Computed values

According to PBE0-D3(BJ)//ωB97X-D3(BJ), the gas-phase dissociation HCOOMe → O2CH + CH3 (parent molecule: methyl formate) (remark: not checked against measurements) has an energy required to break the bond at T = 0 K of 3.67 eV. According to CCSD(T)//ωB97X-D3(BJ), GeF3(NH2)(g) dissociating to GeF3(g) and NH2(g) (remark: not checked against measurements) has an energy required to break the bond at T = 0 K of 3.99 eV. According to r²SCAN-D4//ωB97X-D3(BJ), the gas-phase dissociation SiEt3 → SiEt2 + C2H5 (remark: not checked against measurements) has an energy required to break the bond at T = 0 K of 2.58 eV. At the r²SCAN-D4//ωB97X-D3(BJ) level, ZnHF → ZnH + F (gas phase) (remark: not checked against measurements) shows an energy required to break the bond at T = 0 K of 5.44 eV. According to PBE0-D3(BJ)//ωB97X-D3(BJ), the gas-phase dissociation SeH(OtBu) → SeH + OtBu (remark: not checked against measurements) has an energy required to break the bond at T = 0 K of 2.11 eV. At the r²SCAN-D4//ωB97X-D3(BJ) level, the gas-phase dissociation iPr-amd → CH3CNCH(CH3)2 + NiPr (parent molecule: the neutral radical of the N,N'-diisopropylacetamidinato ligand) (remark: not checked against measurements) shows an energy required to break the bond at T = 0 K of 3.38 eV. At the B2GP-PLYP-D3(BJ)//ωB97X-D3(BJ) level, ZrF3(OH) → ZrF2(OH) + F (gas phase) (remark: not checked against measurements) shows an energy required to break the bond at T = 0 K of 6.70 eV. At the CCSD(T)//ωB97X-D3(BJ) level, the fragmentation of AuI into gold and iodine atoms in the vapor phase (remark: not checked against measurements; includes a large, rough spin-orbit shift) shows an energy required to break the bond at T = 0 K of 2.31 eV. According to r²SCAN-D4//ωB97X-D3(BJ), the gas-phase dissociation SnH2(thf) → SnH(thf) + H (thf: tetrahydrofuran) (remark: not checked against measurements) has an energy required to break the bond at T = 0 K of 2.69 eV. At the r²SCAN-D4//ωB97X-D3(BJ) level, HOCO(g) dissociating to CO(g) and OH(g) (parent molecule: hydroxyformyl radical) (remark: not checked against measurements) shows an energy required to break the bond at T = 0 K of 1.42 eV. At the CCSD(T)//ωB97X-D3(BJ) level, the gas-phase dissociation CH3CF3 → CF3CH2 + H (parent molecule: 1,1,1-trifluoroethane) (remark: not checked against measurements) shows an energy required to break the bond at T = 0 K of 4.50 eV. At the CCSD(T)//ωB97X-D3(BJ) level, GeH2F2 → GeHF2 + H (gas phase) (remark: not checked against measurements) shows an energy required to break the bond at T = 0 K of 3.62 eV.